Computed values

Within optB88-vdW//rev-vdW-DF2, Ru(acac)2(CO)2 adsorbed on Ru(0001) precovered with 5.0 O per nm² (1.59 nm² cell, acac: acetylacetonate) (remark: the same calculation in rev-vdW-DF2 missed its lab check on clean surfaces) is found to have a surface binding energy of the adsorbate, E_b (negative if bound) of -2.51 eV and a shift in adsorption energy vs. the clean surface (positive if weaker) of 0.25 eV.
Within r2SCAN+rVV10//rev-vdW-DF2, NH3 adsorbed on Cl-precovered Ir(111) with 7.8 Cl atoms per nm² (surface cell area 1.03 nm²) (remark: the same calculation in rev-vdW-DF2 missed its lab check on clean surfaces; the layer rearranges into a higher form than its reference, and a lower one may exist; the search may have missed a lower arrangement of the layer) is found to have a surface binding energy of the adsorbate, E_b (negative if bound) of -1.78 eV and a shift in adsorption energy vs. the clean surface (positive if weaker) of -0.31 eV.
Within rev-vdW-DF2, Ti(CH3)2Cp2 adsorbed on N/Ti-terminated TiN(100) (remark: this method missed its lab check) is found to have a surface binding energy of the adsorbate, E_b (negative if bound) of -0.87 eV and an E_form (ref. Ti(s), CH4(g), H2(g)) of 10.58 eV.
Within rev-vdW-DF2//r2SCAN+rVV10, H2 adsorbed on hydroxylated monoclinic HfO2(001), with 7.6 bridging OH per nm² (coverage 0.95 per nm², intact) (remark: not checked against measurements) is found to have an adsorption energy, negative when adsorption is favourable of -0.09 eV.
Within r2SCAN+rVV10//rev-vdW-DF2, MoCl5 adsorbed on Cl-precovered Mo(321) with 7.2 Cl atoms per nm² (surface cell area 1.11 nm²) (remark: the same calculation in rev-vdW-DF2 missed its lab check on clean surfaces; the layer rearranges into a higher form than its reference, and a lower one may exist) is found to have a surface binding energy of the adsorbate, E_b (negative if bound) of -3.22 eV.
CH4 adsorbed on fluorinated monoclinic ZrO2(001), with 7.5 bridging F per nm² (coverage 0.93 per nm², intact) was studied in RPBE-D3//r2SCAN+rVV10 (remark: not checked against measurements), where its adsorption energy, negative when adsorption is favourable equals -0.21 eV.
Within r2SCAN+rVV10, OH adsorbed on Si(111), with one OH on each top Si atom (associative (non-dissociative) adsorption at 0.87 nm⁻²) (remark: not checked against measurements; an idealized termination; a bond of the surface opens) is found to have an adsorption energy, negative when adsorption is favourable of -2.72 eV.
NiCp(NO) adsorbed on Ni/Si-terminated NiSi(111) precovered with 5.2 CH3 per nm² (1.16 nm² cell) was studied in rev-vdW-DF2 (remark: this method missed its lab check on clean surfaces; the layer rearranges into a higher form than its reference, and a lower one may exist; an adsorbed state may be short-lived), where its surface binding energy of the adsorbate, E_b (negative if bound) equals -0.83 eV and its shift in adsorption energy vs. the clean surface (positive if weaker) equals 1.94 eV.
Within rev-vdW-DF2, CH3* on Al-terminated Al3Ti(110) precovered with 17.1 Al*/nm² (surface cell area 1.4 nm²) (remark: this method missed its lab check on clean surfaces) is found to have a surface binding energy of the adsorbate, E_b (negative if bound) of -1.99 eV and a shift in adsorption energy vs. the clean surface (positive if weaker) of -0.06 eV.
Hhfac adsorbed on Al/Cu-terminated θ-CuAl2(101) (Hhfac: hexafluoroacetylacetone (enol)) was studied in optB88-vdW//rev-vdW-DF2 (remark: the same calculation in rev-vdW-DF2 missed its lab check), where its surface binding energy of the adsorbate, E_b (negative if bound) equals -2.05 eV and its formation energy w.r.t. H2O(g) + CH4(g) + HF(g) + H2(g) equals 7.49 eV.
SiCl4 adsorbed on Si-terminated PtSi(011) (axes b < a < c) precovered with 3.8 PF3 per nm² (1.58 nm² cell) was studied in RPBE//rev-vdW-DF2 (remark: the same calculation in rev-vdW-DF2 missed its lab check on clean surfaces; the layer has a lower arrangement that the search missed), where its surface binding energy of the adsorbate, E_b (negative if bound) equals 0.33 eV and its shift in adsorption energy vs. the clean surface (positive if weaker) equals 0.09 eV.
Cl2 adsorbed on GaN(0001), with NH2 on three in four of the top Ga atoms and NH3 on the rest (coverage 0.95 per nm², intact) was studied in HSE06-D3//r2SCAN+rVV10 (remark: not checked against measurements; the slab has an unscreened polarization field), where its adsorption energy, negative when adsorption is favourable equals -0.46 eV.